DFT results

| compound | system | method | remark | surface energy (mean of both faces, relative to the crystal and free HF at 0 K) [J/m²] | film energy relative to the bulk cubic (fluorite, Fm-3m) phase and free HF molecules at 0 K [meV per cation] | mean HF uptake energy per molecule, relative to the adsorbate-free film (negative if downhill) [eV] |
|---|---|---|---|---|---|---|
| self-standing CeO2(111) film of 5 cationic layers derived from the bulk Fm-3m fluorite structure | adsorbate density 3 HF/51 Å² on each face | r2SCAN+rVV10 | not checked against measurements | -0.2 | -70.0 | -1.353 |